Simulation summary

r²SCAN run on O vacancy with 2 N in place of 2 O beside it near the interface of amorphous Al2O3 on β-Ga2O3(-201), 1.1 Å on the β-Ga2O3 side of interface 1 (remark: one site in one model; the defect moves or rebonds away from this site; includes a wider rearrangement of the stack; a broken-symmetry spin state; the same calculation in HSE06 missed its lab check) finished: (+2/+1) charge transition level above the VBM of β-Ga2O3 = 1.16 eV